First-principles data

Ga4AsSb3 (R3m) was studied in SevenNet-0 (machine-learned potential), where its volume equals 28.4 Å³/atom. Within DFT-PBEsol, Cs2CdZnO3 (Pc) (+2% biaxial strain in the (100) plane) is found to have a lattice constant a of 6.201 Å, a lattice constant b of 6.640 Å, a lattice constant c of 7.096 Å, a density of 6.197 g/cm³, a mean distance to the nearest neighbour of 2.268 Å and a shortest distance from Cs to its first shell of neighbours of 2.791 Å. ScGaN2 (Fd-3m) was studied in DFT (LDA) (remark: doubtful: it includes the strain energy of another functional's geometry), where its energy of formation equals -1.34 eV/atom. Within DFT-PBEsol, FePt6Si (P4/mmm) is found to have an energy of formation of -0.28 eV/atom.